{"compound": "a-Si2N2O with mixed termination (1.7 NH2 + 3.4 OH + 3.4 NH per nm²)", "system": "reaction N-H* + PH2(tBu) → N-PH(tBu)* + H2 (PH2(tBu) = (tert-butyl)phosphine), supercell area of 1.18 nm²", "method": "r2SCAN+rVV10", "remark": "one patch of a glass that a learned potential made; the slab has a lower form", "net Bader charge of the reacting N atom at the TS [e]": -1.60, "net Bader charge of the reacting P atom at the TS [e]": 1.37}